Computed values

wurtzite magnesium telluride (11-20) surface, film thickness 13.7 Å by PBE0@PBE -> VBM depth below vacuum 6.72 eV
BSbO4 (1 1 0) surface (space group I4_1/amd), film thickness 6.7 Å by DFT (PBEsol) -> VBM depth below vacuum 8.06 eV